| crystal | space group | theory | result |
|---|---|---|---|
| (11-1) monoclinic V5Se8 surface | C2/m | r²SCAN | non-dissociative N2 adsorption energy with the r2SCAN functional -0.25 eV |
| trigonal Re2BaO8 | P-3m1 | r²SCAN | volume 19 Å^3/atom |
| monoclinic Al2Sr3As4 | C2/c | HSE06 | theoretical energy band gap 1.8 eV |
| orthorhombic Mn2GeO4 | Pnma | r2SCAN+U | elastic shear modulus 47 GPa; modulus of elasticity 124 GPa |